Relaxed structures from a DFT study of Ce on Ga's site in GaAlAs2 (P-4m2)

They can include metastable forms and reference structures, such as a clean host or a free molecule. Learned potentials proposed many of the starting structures, and made any amorphous part.

A periodic cell (Al12As24CeGa11, atomic moments summing to 1 μB), relaxed in r2SCAN with forces of up to 0.22 eV/Å left:
48
Lattice="-4.0142 -8.0284 -5.6691 4.0142 -8.0284 5.6691 -8.0284 4.0142 5.6691" pbc="T T T"
Al -6.102 -5.966 -2.77
Al -2.015 -10.129 -2.733
Al -2 -5.879 -2.738
As -2.002 -7.996 -1.49
As -1.974 -12.104 -1.358
As -6.039 -8.019 -1.43
As -6.004 -3.965 -1.379
As -1.967 -3.938 -1.324
Ga -3.995 -7.992 -0.062
Ga -0.009 -8.02 -0.003
Ga -8.001 -3.989 -0.04
Ga -4.003 -4.008 0.038
Ga 0.023 -4.091 0.054
Ce -11.469 -4.012 0.374
As -3.963 -9.983 1.326
As 0.028 -9.97 1.427
As 0.015 -6.081 1.444
As -8.11 -6.016 1.393
As -4.029 -6.031 1.414
As -8.107 -1.988 1.403
As -4.038 -2.001 1.431
As -0.044 -13.662 1.691
As -0.071 -2.37 1.714
Al -5.972 -9.964 2.695
Al -2.003 -10.018 2.812
Al -6.061 -6.007 2.799
Al -2.019 -6.038 2.835
Al -6.065 -2.011 2.808
Al 2.032 -9.996 2.872
Al 2.031 -6.079 2.876
Al -2.11 -2.067 2.937
As -5.7 -12.041 3.853
As -6.039 -8.024 4.204
As -1.988 -8.039 4.237
As -6.054 -4.014 4.221
As -6.055 -0.002 4.225
As 2.156 -8.046 4.309
As -2.071 -4.073 4.305
Ga 0.085 -8.073 5.599
Ga -4.023 -8.034 5.623
Ga -4.048 -0.005 5.645
Ga -8.007 -7.935 5.688
Ga -4.065 -4.051 5.687
Ga -0.017 -4.03 5.67
As 0.038 -6.085 7.014
As -4.041 -6.065 7.074
As -4.033 -2.007 7.06
Al -1.968 -6.099 8.376

A periodic cell (Al24As48CeGa23, charge +1), relaxed in r2SCAN:
96
Lattice="8.0284 0 -11.3381 4.0142 12.0426 -5.6691 8.0284 4.0142 11.3381" pbc="T T T"
As 10.03 12.047 -12.768
As 14.019 12.051 -12.796
As 10.014 7.976 -12.725
Ga 12.028 8.017 -11.321
Ga 12.028 12.052 -11.343
As 8.081 10.016 -9.962
As 12.043 6.011 -9.908
As 8.031 6.085 -9.885
As 12.054 10.041 -9.927
As 16.098 14.056 -9.879
As 7.962 2.335 -9.735
Al 10.048 6.039 -8.488
Al 10.058 10.014 -8.512
Al 14.051 10.035 -8.503
Al 14.079 14.057 -8.492
Al 10.038 2.119 -8.415
As 6.296 12.043 -7.43
As 6.017 4.066 -7.056
As 6.015 8.03 -7.09
As 10.054 8.034 -7.064
As 14.039 8.026 -7.097
As 10.117 12.041 -7.121
As 14.07 12.043 -7.092
As 10.074 4.082 -7.01
Ga 8.026 8.016 -5.682
Ga 8.13 12.043 -5.748
Ga 12.085 12.037 -5.659
Ga 16.065 12.035 -5.66
Ga 8.03 4.029 -5.646
Ga 12.091 4.028 -5.608
Ga 12.065 8.015 -5.637
Ce 4.73 12.042 -5.212
As 4.071 2.029 -4.306
As 7.962 10.049 -4.282
As 16.041 10.028 -4.251
As 8.058 2.015 -4.246
As 4.014 5.955 -4.219
As 8.044 6.034 -4.228
As 12.097 6.023 -4.184
As 12.021 10.037 -4.241
As 12.024 14.048 -4.248
As 16.04 14.049 -4.249
As 3.941 9.704 -4.057
Al 6.046 2.019 -2.851
Al 6.034 5.994 -2.827
Al 10.06 6.015 -2.82
Al 14.11 5.967 -2.757
Al 9.999 10.04 -2.848
Al 14.033 10.031 -2.838
Al 18.046 10.024 -2.845
Al 14.032 14.043 -2.839
Al 17.969 13.997 -2.755
Al 6.024 9.934 -2.744
As 2.005 4.009 -1.427
As 6.049 4 -1.409
As 10.097 4.015 -1.403
As 6.039 7.96 -1.355
As 10.026 8.035 -1.429
As 14.044 8.03 -1.419
As 10.014 12.043 -1.441
As 14.036 12.037 -1.427
As 14.279 4.006 -1.266
Ga 4.018 4.023 -0.019
Ga 8.072 4.007 0.003
Ga 12.149 4.011 -0.007
Ga 8.055 8.011 0.035
Ga 12.034 8.041 -0.003
Ga 16.042 8.166 -0.023
Ga 12.024 12.038 -0.019
Ga 16.043 12.038 -0.013
Ga 8.03 12.059 -0.003
Ga 16.052 16.05 -0.012
As 3.949 2 1.388
As 8.036 6.006 1.438
As 12.035 6.03 1.411
As 8.017 10.047 1.412
As 12.031 10.045 1.415
As 12.036 14.046 1.398
Al 14.087 13.96 2.714
Al 5.988 1.999 2.816
Al 6.022 6.013 2.837
Al 10.041 6.016 2.837
Al 10.024 10.043 2.823
Al 14.035 10.042 2.824
Al 13.962 6.078 2.907
Al 10.087 14.095 2.897
As 6.012 4.003 4.237
As 10.039 4.007 4.24
As 10.024 8.034 4.234
As 10.03 12.042 4.249
Ga 8.032 4.007 5.646
Ga 12.033 8.035 5.644
Ga 12.026 11.905 5.648
Ga 8.015 8.028 5.654
As 8.02 6.02 7.066
Al 10.077 6.108 8.375

A periodic cell (Al24As48CeGa23, charge +1), relaxed in r2SCAN with forces of up to 0.18 eV/Å left:
96
Lattice="8.0284 0 -11.3381 4.0142 12.0426 -5.6691 8.0284 4.0142 11.3381" pbc="T T T"
As 10.034 12.047 -12.77
As 14.018 12.049 -12.797
As 10.013 7.974 -12.725
Ga 12.028 8.013 -11.321
Ga 12.03 12.05 -11.339
As 8.082 10.008 -9.969
As 12.04 6.006 -9.907
As 8.029 6.088 -9.887
As 12.055 10.035 -9.928
As 16.094 14.048 -9.889
As 7.965 2.361 -9.715
Al 10.044 6.039 -8.486
Al 10.057 10.018 -8.513
Al 14.053 10.037 -8.505
Al 10.039 2.122 -8.414
As 6.31 12.042 -7.436
As 6.011 4.069 -7.052
As 6.018 8.033 -7.09
As 10.054 8.036 -7.068
As 14.041 8.028 -7.099
As 10.126 12.042 -7.121
As 14.079 12.043 -7.092
As 10.081 4.083 -7.003
Ga 8.132 12.04 -5.752
Ga 8.028 8.018 -5.679
Ga 12.091 12.04 -5.661
Ga 16.072 12.035 -5.66
Ga 8.03 4.031 -5.645
Ga 12.092 4.034 -5.601
Ga 12.062 8.02 -5.641
Ce 4.658 12.043 -5.254
As 4.071 2.029 -4.308
As 7.964 10.047 -4.278
As 16.044 10.027 -4.251
As 8.06 2.013 -4.247
As 4.013 5.95 -4.222
As 8.044 6.033 -4.227
As 12.096 6.032 -4.187
As 12.023 10.037 -4.244
As 12.024 14.045 -4.245
As 16.043 14.046 -4.247
As 3.943 9.686 -4.049
Al 6.046 2.02 -2.852
Al 10.065 2.016 -2.823
Al 6.033 5.998 -2.826
Al 10.06 6.018 -2.818
Al 14.106 5.978 -2.764
Al 10.001 10.042 -2.848
Al 14.034 10.035 -2.838
Al 18.049 10.024 -2.842
Al 14.034 14.047 -2.838
Al 17.978 13.994 -2.756
Al 6.018 9.931 -2.745
As 2.004 4.006 -1.426
As 6.047 3.999 -1.411
As 10.086 4.015 -1.403
As 6.046 7.96 -1.35
As 10.027 8.037 -1.427
As 14.047 8.037 -1.42
As 10.016 12.042 -1.439
As 14.038 12.039 -1.429
As 14.235 4.007 -1.297
Ga 4.018 4.019 -0.018
Ga 8.065 4.006 0.006
Ga 12.134 4.013 -0.004
Ga 8.057 8.005 0.04
Ga 12.037 8.042 -0.003
Ga 16.044 8.166 -0.018
Ga 12.027 12.039 -0.017
Ga 16.045 12.035 -0.015
Ga 8.026 12.055 -0.008
Ga 16.057 16.05 -0.007
As 3.953 1.994 1.388
As 8.037 6 1.444
As 12.035 6.031 1.414
As 8.02 10.042 1.411
As 12.033 10.043 1.416
As 12.037 14.043 1.4
Al 14.093 13.967 2.716
Al 5.988 2 2.819
Al 6.02 6.014 2.839
Al 10.041 6.017 2.84
Al 10.025 10.041 2.824
Al 14.037 10.045 2.828
Al 13.967 6.084 2.908
Al 10.079 14.09 2.888
As 6.014 4.005 4.242
As 10.043 4.008 4.244
As 10.027 8.034 4.236
As 10.037 12.038 4.245
Ga 8.035 4.009 5.649
Ga 12.036 8.034 5.647
Ga 8.016 8.029 5.655
Ga 12.031 11.903 5.651
As 8.025 6.02 7.068
Al 10.083 6.1 8.38

A periodic cell (Al24As48CeGa23, atomic moments summing to 0.9 μB), relaxed in r2SCAN with forces of up to 0.12 eV/Å left:
96
Lattice="8.0284 0 -11.3381 4.0142 12.0426 -5.6691 8.0284 4.0142 11.3381" pbc="T T T"
Al 10.024 6.015 -14.158
Al 10.006 9.98 -14.105
As 10.038 12.043 -12.767
As 14.028 12.032 -12.781
As 10.012 7.989 -12.71
Ga 8.024 4.118 -11.321
Ga 12.045 8.025 -11.319
Ga 12.037 12.044 -11.338
As 16.019 14.014 -9.96
As 12.044 6.017 -9.902
As 8.019 6.083 -9.883
As 8.052 10.033 -9.948
As 12.047 10.041 -9.913
As 8.037 2.307 -9.704
Al 6.011 6.033 -8.488
Al 10.039 6.031 -8.49
Al 6.063 10.019 -8.543
Al 10.037 10.047 -8.51
Al 14.056 10.039 -8.503
Al 14.045 14.046 -8.502
Al 5.994 2.065 -8.437
Al 10.073 2.063 -8.431
As 6.277 12.048 -7.242
As 6.015 8.041 -7.081
As 10.014 8.049 -7.102
As 14.045 8.037 -7.089
As 10.104 12.047 -7.088
As 14.075 12.043 -7.086
As 5.995 4.058 -7.043
As 10.071 4.056 -7.03
Ga 4.018 0 -5.672
Ga 8.03 4.021 -5.654
Ga 4.009 7.928 -5.662
Ga 8.023 8.035 -5.663
Ga 12.019 8.064 -5.699
Ga 8.124 12.043 -5.657
Ga 16.07 12.04 -5.659
Ga 12.084 12.051 -5.657
Ga 12.063 4.043 -5.623
Ce 20.015 16.046 -5.619
As 4.041 2.014 -4.274
As 12.012 6.088 -4.269
As 8.026 2.007 -4.245
As 4.004 5.965 -4.218
As 8.022 6.03 -4.239
As 8.029 10.034 -4.233
As 12.046 10.042 -4.245
As 16.053 10.034 -4.24
As 16.061 14.049 -4.238
As 12.042 14.053 -4.235
As 4.019 9.722 -4.031
Al 2.048 2.032 -2.876
Al 14.005 6.071 -2.882
Al 6.024 2.011 -2.829
Al 6.021 6.02 -2.818
Al 10.026 6.035 -2.826
Al 6.056 9.969 -2.767
Al 10.042 10.032 -2.829
Al 14.046 10.042 -2.828
Al 14.048 14.053 -2.827
As 13.743 4.018 -1.635
As 1.992 4.008 -1.412
As 5.989 4.013 -1.414
As 9.958 4.017 -1.424
As 6.061 7.988 -1.351
As 10.039 8.032 -1.404
As 14.053 8.038 -1.409
As 10.031 12.039 -1.42
As 14.044 12.048 -1.416
Ga 3.994 4.012 0.012
Ga 7.981 4.01 0.01
Ga 11.94 4.013 -0.001
Ga 12.044 8.031 0.011
Ga 8.004 12.021 -0.032
Ga 12.036 12.043 0.003
Ga 16.045 12.05 0.01
Ga 8.055 7.998 0.051
As 4.015 2.008 1.437
As 12.048 6.02 1.43
As 8.028 10.036 1.422
As 12.04 10.039 1.429
As 12.044 14.05 1.432
As 8.035 5.995 1.455
Al 6.024 2.01 2.848
Al 10.03 10.033 2.836
Al 9.983 14.013 2.774
Al 6.021 6.021 2.853
Al 10.044 6.015 2.852
As 10.04 12.042 4.247
As 6.022 4.017 4.266
As 10.039 4.012 4.261
As 10.031 8.029 4.251
Ga 8.03 4.017 5.679
Ga 8.024 8.03 5.67
Ga 12.029 8.024 5.683
As 8.028 6.026 7.101

A periodic cell (Al24As48CeGa23, charge +1), relaxed in r2SCAN:
96
Lattice="8.0284 0 -11.3381 4.0142 12.0426 -5.6691 8.0284 4.0142 11.3381" pbc="T T T"
Al 10.023 9.925 -14.085
As 10.054 12.043 -12.805
As 14.023 12.03 -12.783
As 9.989 7.97 -12.668
Ga 12.04 8.023 -11.3
Ga 12.037 12.039 -11.339
As 15.995 14.01 -9.981
As 12.039 6.014 -9.896
As 8.008 6.083 -9.879
As 12.019 10.046 -9.908
As 7.976 10.082 -9.882
As 8.095 2.344 -9.733
Al 10.033 6.034 -8.488
Al 14.039 10.043 -8.511
Al 10.001 10.065 -8.505
Al 14.022 14.029 -8.522
Al 6.014 2.116 -8.419
Al 10.117 2.064 -8.419
As 6.012 8.042 -7.096
As 14.039 8.038 -7.104
As 10 8.056 -7.111
As 9.973 12.047 -7.067
As 14.021 12.044 -7.089
As 5.975 4.072 -7.004
As 10.05 4.059 -7.029
As 5.795 12.046 -6.929
Ga 8.012 8.033 -5.667
Ga 12.009 8.07 -5.72
Ga 7.929 12.043 -5.666
Ga 16.044 12.032 -5.692
Ga 12.004 12.05 -5.669
Ga 8.025 4.021 -5.636
Ga 12.057 4.041 -5.642
As 11.993 6.089 -4.295
As 12.035 10.043 -4.261
As 16.055 10.034 -4.265
As 12.055 14.053 -4.251
As 16.115 14.065 -4.29
As 3.966 1.958 -4.211
As 7.991 1.998 -4.246
As 3.991 5.954 -4.215
As 8.003 6.036 -4.237
As 8.026 10.031 -4.244
As 4.073 9.682 -4.062
Al 14.01 6.127 -2.954
Al 14.046 10.053 -2.861
Al 14.075 14.066 -2.858
Al 5.987 1.994 -2.822
Al 6.009 6.015 -2.814
Al 10.016 6.052 -2.845
Al 6.095 9.964 -2.754
Al 10.039 10.036 -2.843
Al 18.036 10.029 -2.824
Al 10.046 14.05 -2.837
As 13.782 4.021 -1.769
As 9.947 4.018 -1.465
As 1.998 4.006 -1.424
As 5.986 4.005 -1.418
As 10.027 8.036 -1.414
As 14.05 8.052 -1.434
As 10.032 12.04 -1.435
As 14.059 12.057 -1.446
As 6.042 7.983 -1.347
Ga 11.941 4.019 -0.094
Ga 3.991 4.018 0.013
Ga 7.981 4.012 0.004
Ga 8.048 8.001 0.044
Ga 12.042 8.047 -0.019
Ga 16.057 8.172 -0.028
Ga 8.01 12.011 -0.044
Ga 12.047 12.048 -0.031
Ga 15.997 12.087 0.059
Ce 15.356 4.005 0.457
As 4.02 2.011 1.426
As 8.052 5.997 1.443
As 12.104 6.011 1.379
As 8.018 10.034 1.416
As 12.04 10.045 1.405
As 12.044 14.051 1.394
Al 9.986 13.96 2.704
Al 6.028 6.023 2.841
Al 10.072 6.002 2.823
Al 10.031 10.029 2.812
Al 14.022 10.047 2.846
Al 13.989 14.12 2.896
As 6.012 4.015 4.244
As 10.04 4.012 4.236
As 10.042 8.02 4.223
As 10.025 12.035 4.229
Ga 8.016 4.019 5.649
Ga 8.027 8.031 5.637
Ga 12.038 11.893 5.633
Ga 12.029 4.01 5.657
Ga 11.983 7.976 5.725
As 8.032 6.03 7.064
Al 9.979 5.957 8.566

A periodic cell (Al24As48CeGa23, charge +1), relaxed in r2SCAN with forces of up to 0.11 eV/Å left:
96
Lattice="8.0284 0 -11.3381 4.0142 12.0426 -5.6691 8.0284 4.0142 11.3381" pbc="T T T"
Al 10.029 6.025 -14.16
Al 10.106 10.088 -14.248
As 10.071 8.068 -12.813
As 10.048 12.05 -12.759
As 14.037 12.048 -12.77
Ga 12.053 8.06 -11.36
Ga 8.031 4.145 -11.255
Ga 12.047 12.065 -11.329
As 8.071 10.06 -9.976
As 16.019 14.034 -9.972
As 8.042 6.148 -9.906
As 12.046 6.055 -9.928
As 12.059 10.051 -9.918
As 8.031 2.304 -9.584
Al 6.019 6.062 -8.503
Al 10.059 6.07 -8.501
Al 14.063 10.046 -8.499
Al 10.05 10.07 -8.519
Al 10.125 2.074 -8.385
As 6.373 11.99 -7.262
As 6.007 4.094 -7.05
As 14.055 8.038 -7.076
As 6.023 8.054 -7.082
As 10.028 8.076 -7.101
As 10.134 12.072 -7.096
As 14.083 12.055 -7.091
As 10.069 4.097 -7.043
Ga 8.036 4.051 -5.653
Ga 4.011 8.146 -5.657
Ga 8.033 8.055 -5.673
Ga 12.031 8.078 -5.692
Ga 16.072 12.049 -5.666
Ga 12.106 12.066 -5.651
Ga 12.065 4.047 -5.646
Ga 8.19 12.048 -5.63
As 4.014 10.282 -4.421
As 8.036 2.033 -4.252
As 4.087 2.076 -4.312
As 11.984 6.077 -4.278
As 3.994 6.108 -4.235
As 8.011 6.057 -4.242
As 8.035 10.048 -4.237
As 12.056 10.05 -4.235
As 16.06 10.036 -4.234
As 16.061 14.046 -4.233
As 12.043 14.076 -4.24
Al 2.126 2.026 -2.91
Al 13.951 6.037 -2.893
Al 5.958 10.095 -2.915
Al 6.046 2.045 -2.827
Al 10.036 2.017 -2.836
Al 10.004 6.048 -2.823
Al 6.003 6.07 -2.832
Al 10.044 10.047 -2.831
Al 14.062 10.018 -2.823
Al 14.046 14.049 -2.83
As 13.708 3.944 -1.591
As 6.014 8.097 -1.459
As 1.992 3.98 -1.389
As 9.947 4.03 -1.429
As 5.989 4.054 -1.427
As 10.034 8.048 -1.415
As 14.065 7.987 -1.375
As 14.045 12.034 -1.422
As 10.036 12.052 -1.422
Ce 16.068 4.741 -0.463
Ga 16.095 12.109 -0.074
Ga 4.014 4.033 0.019
Ga 7.973 4.041 0.01
Ga 11.89 4.006 0.04
Ga 12.026 8.032 0.016
Ga 8.012 8.065 -0.017
Ga 8.011 12.028 -0.03
Ga 12.037 12.036 0.001
As 4.023 2.026 1.433
As 12.027 6.028 1.436
As 8.014 6.056 1.412
As 12.042 10.037 1.431
As 8.033 10.05 1.422
As 12.044 14.051 1.422
Al 6.02 6.044 2.834
Al 10.01 6.034 2.841
Al 10.029 10.031 2.843
Al 9.982 13.969 2.754
Al 14.105 13.99 2.753
Al 6.033 2.023 2.851
Al 13.962 6.082 2.949
As 10.029 4.022 4.246
As 6.027 4.039 4.254
As 10.024 8.032 4.268
As 10.042 12.039 4.251
Ga 12.047 4.048 5.642
Ga 8.03 4.013 5.67
Ga 8.025 8.028 5.702
Ga 12.035 8.139 5.674
As 8.034 5.988 7.154

A periodic cell (Al12As24CeGa11, charge +1), relaxed in r2SCAN with forces of up to 0.15 eV/Å left:
48
Lattice="-4.0142 -8.0284 -5.6691 4.0142 -8.0284 5.6691 -8.0284 4.0142 5.6691" pbc="T T T"
Ce -4.181 -7.952 -5.511
Al -6.043 -5.959 -2.803
As -1.979 -12.104 -1.452
As -5.966 -8.033 -1.497
As -1.967 -8.027 -1.496
As -6.016 -3.969 -1.415
As -1.964 -3.954 -1.42
Ga -3.964 -8.028 -0.068
Ga -8.011 -4.011 -0.012
Ga -3.983 -4.017 -0.032
As -3.978 -10.033 1.34
As -0.008 -10.005 1.319
As -0.004 -6.032 1.325
As -7.99 -6.047 1.362
As -3.985 -6.032 1.358
As -7.998 -1.997 1.382
As -3.964 -2.004 1.366
As 0.062 -13.684 1.631
As 0.063 -2.27 1.568
Al -5.975 -10.048 2.75
Al -1.991 -10.042 2.772
Al -5.984 -6.035 2.771
Al -1.988 -6.027 2.774
Al -5.976 -2.014 2.777
Al -9.931 -6.073 2.852
Al -2.009 -2.073 2.852
Al -9.923 -1.943 2.879
As 1.806 -8.043 3.974
As -5.939 -12.062 4.14
As -5.994 -8.05 4.171
As -2.031 -8.038 4.175
As -2.012 -4.067 4.239
As -5.988 -4.026 4.174
As -5.971 -0.008 4.18
Ga -7.996 -7.958 5.572
Ga -4.011 -8.037 5.611
Ga -0.044 -8.047 5.588
Ga -7.989 -4 5.589
Ga -4.016 -4.049 5.637
Ga 0.018 -4.023 5.622
Ga -7.971 -0.042 5.59
Ga -3.969 -0.019 5.601
As -3.988 -6.052 7.043
As 0.055 -6.047 7.012
As -3.98 -2.023 7.021
Al -6.033 -6.081 8.369
Al -1.955 -6.047 8.426
Al -6.025 -1.973 8.36

A periodic cell (Al24As48CeGa23, charge +1), relaxed in r2SCAN with forces of up to 0.11 eV/Å left:
96
Lattice="8.0284 0 -11.3381 4.0142 12.0426 -5.6691 8.0284 4.0142 11.3381" pbc="T T T"
Al 10.001 9.982 -14.101
As 10.039 12.048 -12.764
As 14.027 12.037 -12.772
As 10.006 8 -12.7
Ga 12.039 8.026 -11.311
Ga 12.037 12.046 -11.329
As 16.011 14.029 -9.955
As 12.038 6.024 -9.89
As 8.015 6.083 -9.887
As 12.039 10.045 -9.906
As 8.032 10.057 -9.916
As 8.05 2.318 -9.702
Al 10.032 6.041 -8.485
Al 14.049 10.042 -8.499
Al 10.03 10.055 -8.499
Al 14.034 14.041 -8.502
Al 5.986 2.078 -8.416
Al 10.098 2.066 -8.414
As 6.016 8.038 -7.082
As 14.043 8.039 -7.088
As 10.018 8.056 -7.09
As 6.119 12.042 -7.143
As 14.043 12.047 -7.079
As 10.05 12.052 -7.071
As 5.992 4.065 -7.025
As 10.055 4.067 -7.027
Ga 8.02 8.033 -5.659
Ga 12.025 8.069 -5.689
Ga 16.047 12.038 -5.666
Ga 12.048 12.051 -5.65
Ga 8.027 4.028 -5.638
Ga 12.056 4.046 -5.633
Ga 8.065 12.047 -5.642
As 12.003 6.082 -4.266
As 4.016 2.009 -4.248
As 8.013 2.011 -4.24
As 3.993 5.983 -4.216
As 8.012 6.039 -4.226
As 8.033 10.035 -4.232
As 16.049 10.043 -4.239
As 12.043 10.05 -4.235
As 12.043 14.059 -4.233
As 16.068 14.057 -4.249
As 4.036 9.759 -4.058
Al 14.01 6.096 -2.904
Al 2.016 2.02 -2.847
Al 6.011 2.008 -2.821
Al 6.009 6.011 -2.816
Al 10.02 6.04 -2.822
Al 6.077 9.974 -2.757
Al 10.041 10.034 -2.824
Al 14.045 10.04 -2.828
Al 18.045 10.039 -2.818
Al 14.05 14.054 -2.83
As 13.765 4.015 -1.667
As 2 4.016 -1.41
As 5.993 4.01 -1.404
As 9.968 4.017 -1.425
As 6.042 7.985 -1.359
As 10.03 8.035 -1.4
As 14.043 8.036 -1.405
As 10.028 12.043 -1.419
As 14.039 12.049 -1.42
Ga 3.995 4.021 0.021
Ga 7.987 4.018 0.017
Ga 11.948 4.02 -0.004
Ga 8.042 8.015 0.043
Ga 12.035 8.043 0.009
Ga 16.053 8.15 -0.008
Ga 8.01 12.025 -0.024
Ga 12.033 12.04 -0.003
Ga 16.026 12.072 0.025
Ce 15.867 4.044 0.116
As 4.02 2.019 1.444
As 12.06 6.029 1.428
As 8.027 10.042 1.431
As 12.036 10.044 1.435
As 12.038 14.053 1.418
As 8.033 6.015 1.452
Al 10.043 6.016 2.849
Al 10.028 10.04 2.841
Al 14.035 10.046 2.85
Al 9.988 13.979 2.755
Al 14.054 14.043 2.817
Al 6.028 2.013 2.852
Al 6.019 6.022 2.855
As 10.026 8.032 4.248
As 6.019 4.02 4.267
As 10.039 4.015 4.253
As 10.03 12.045 4.261
Ga 8.027 4.022 5.67
Ga 12.034 4.02 5.671
Ga 8.021 8.039 5.667
Ga 12.012 8.026 5.696
Ga 12.04 11.941 5.66
As 8.028 6.031 7.091

A periodic cell (Al24As48CeGa23, atomic moments summing to 0.9 μB), relaxed in r2SCAN:
96
Lattice="8.0284 0 -11.3381 4.0142 12.0426 -5.6691 8.0284 4.0142 11.3381" pbc="T T T"
Al 10.043 6.017 -14.147
Al 10.024 9.989 -14.096
As 10.054 12.047 -12.751
As 14.044 12.031 -12.769
As 10.029 7.996 -12.705
Ga 8.041 4.106 -11.311
Ga 8.036 8.038 -11.319
Ga 12.063 8.024 -11.316
Ga 12.055 12.041 -11.327
As 16.031 14.021 -9.955
As 12.057 6.022 -9.892
As 8.037 6.077 -9.881
As 8.072 10.038 -9.938
As 12.066 10.04 -9.902
As 8.055 2.273 -9.715
Al 6.031 6.035 -8.483
Al 10.053 6.024 -8.482
Al 6.086 10.02 -8.536
Al 10.056 10.042 -8.5
Al 14.073 10.04 -8.492
Al 14.06 14.046 -8.493
Al 10.087 2.049 -8.434
Al 6.014 2.057 -8.436
As 6.316 12.052 -7.244
As 6.031 8.044 -7.072
As 10.03 8.044 -7.094
As 14.064 8.038 -7.077
As 10.125 12.045 -7.078
As 14.093 12.047 -7.075
As 10.078 4.045 -7.031
As 6.016 4.054 -7.047
Ga 4.036 0.007 -5.66
Ga 4.024 4.018 -5.653
Ga 4.026 7.937 -5.652
Ga 8.04 8.034 -5.655
Ga 12.034 8.069 -5.693
Ce 20.029 16.04 -5.683
Ga 8.046 4.022 -5.649
Ga 12.068 4.046 -5.624
Ga 8.147 12.042 -5.647
Ga 16.085 12.047 -5.648
Ga 12.101 12.054 -5.648
As 4.057 2.026 -4.266
As 12.021 6.092 -4.265
As 8.044 2.01 -4.238
As 4.017 5.975 -4.211
As 8.035 6.032 -4.228
As 8.049 10.036 -4.224
As 12.06 10.047 -4.233
As 16.07 10.043 -4.223
As 12.057 14.059 -4.223
As 16.076 14.057 -4.222
As 4.034 9.748 -4.032
Al 2.068 2.04 -2.866
Al 14.01 6.078 -2.878
Al 6.042 2.008 -2.823
Al 6.032 6.013 -2.812
Al 10.039 6.035 -2.816
Al 6.071 9.975 -2.765
Al 10.059 10.031 -2.814
Al 14.059 10.043 -2.816
Al 10.055 14.056 -2.807
Al 14.062 14.056 -2.813
As 13.72 4.021 -1.639
As 2.011 4.012 -1.397
As 6.005 4.008 -1.406
As 9.965 4.018 -1.413
As 6.071 7.99 -1.354
As 10.051 8.03 -1.39
As 14.066 8.039 -1.397
As 10.046 12.042 -1.406
As 14.059 12.05 -1.404
Ga 4.013 4.014 0.023
Ga 7.991 4.014 0.021
Ga 11.939 4.019 0.02
Ga 12.058 8.037 0.023
Ga 8.015 12.024 -0.024
Ga 12.052 12.049 0.017
Ga 8.06 8.003 0.057
As 4.036 2.01 1.446
As 12.059 6.029 1.445
As 8.044 10.041 1.434
As 12.054 10.047 1.444
As 12.06 14.06 1.448
As 8.047 6.005 1.466
Al 10.043 10.034 2.849
Al 9.991 14.011 2.778
Al 6.034 6.022 2.862
Al 10.054 6.018 2.865
As 6.037 4.022 4.279
As 10.054 4.016 4.274
As 10.043 8.031 4.267
As 10.053 12.046 4.26
Ga 8.047 4.021 5.69
Ga 8.039 8.034 5.69
As 8.044 6.028 7.119

A periodic cell (Al12As24CeGa11, charge +1), relaxed in HSE06:
48
Lattice="-4.0142 -8.0284 -5.6691 4.0142 -8.0284 5.6691 -8.0284 4.0142 5.6691" pbc="T T T"
Al -2.029 -10.128 -2.75
Al -6.129 -5.993 -2.764
Al -2.014 -5.893 -2.76
As -2.025 -8.001 -1.495
As -1.989 -12.103 -1.366
As -6.054 -8.027 -1.418
As -5.991 -3.975 -1.414
As -1.998 -3.947 -1.338
Ga -4.013 -7.993 -0.052
Ga -7.983 -3.99 -0.067
Ga 0.016 -4.137 0.03
Ga -4.015 -4.014 0.052
Ce -11.294 -4.025 0.483
As -3.96 -9.988 1.346
As -8.13 -6.008 1.373
As -4.036 -6.035 1.423
As -8.126 -1.99 1.37
As -4.06 -1.995 1.422
As 0.048 -9.96 1.459
As 0.029 -6.099 1.48
As -0.08 -13.753 1.598
As -0.113 -2.296 1.618
Al -5.988 -9.938 2.683
Al -1.996 -10.005 2.815
Al -6.077 -6.001 2.794
Al -2.021 -6.044 2.841
Al -6.089 -2.017 2.799
Al 2.062 -9.965 2.914
Al 2.064 -6.112 2.915
Al -2.147 -2.06 2.939
As -5.805 -12.038 3.895
As -6.028 -8.016 4.199
As -6.049 -4.012 4.211
As -6.065 -0.01 4.214
As -1.945 -8.037 4.251
As -2.053 -4.07 4.293
As 2.297 -8.045 4.426
Ga 0.133 -8.057 5.617
Ga -4.003 -8.016 5.61
Ga -8.033 -4.006 5.65
Ga -4.068 -0.011 5.642
Ga -7.996 -7.902 5.669
Ga -4.059 -4.04 5.673
Ga -0.02 -4.013 5.676
As 0.022 -6.06 7.025
As -4.053 -6.049 7.066
As -4.043 -2.01 7.059
Al -1.996 -6.117 8.367

A periodic cell (Al12As24CeGa11, charge +1), relaxed in HSE06:
48
Lattice="-4.0142 -8.0284 -5.6691 4.0142 -8.0284 5.6691 -8.0284 4.0142 5.6691" pbc="T T T"
Ce -3.73 -8.203 -5.122
Al -6.078 -5.941 -2.794
As -6.008 -8.009 -1.462
As -2.009 -8.012 -1.506
As -1.979 -12.124 -1.352
As -6.014 -3.955 -1.396
As -1.989 -3.95 -1.369
Ga -3.992 -8.012 -0.054
Ga -4.025 -12.037 0.017
Ga -8.03 -3.958 -0.038
Ga -4.008 -4.004 0.018
As -3.983 -9.994 1.364
As 0.02 -9.972 1.416
As 0.019 -6.1 1.429
As -8.049 -6.002 1.371
As -4.011 -6.024 1.388
As -8.049 -1.966 1.398
As -4.027 -1.983 1.397
As -0.002 -13.671 1.62
As -0.025 -2.656 1.847
Al -5.991 -9.97 2.75
Al -2.001 -10.012 2.807
Al -6.023 -5.992 2.79
Al -2.015 -6.031 2.814
Al -6.033 -1.988 2.8
Al -9.929 -6.123 2.937
Al -2.139 -2.068 2.933
Al -9.987 -1.893 2.881
As -5.913 -11.995 4.069
As -6.003 -7.994 4.193
As -2.003 -8.025 4.228
As -6.018 -3.995 4.202
As -6.005 0.025 4.201
As 2.092 -8.039 4.29
As -2.051 -4.08 4.304
Ga -4.011 -7.999 5.635
Ga 0.032 -8.022 5.604
Ga -7.972 -7.918 5.636
Ga -8.014 -4.023 5.615
Ga -7.991 -0.121 5.608
Ga -4.019 0.002 5.64
Ga -4.06 -4.028 5.697
As -4.029 -6.033 7.088
As 0.017 -6.043 7.052
As -4.015 -1.991 7.062
Al -1.985 -6.009 8.435
Al -6.009 -5.978 8.516
Al -5.986 -2.055 8.52
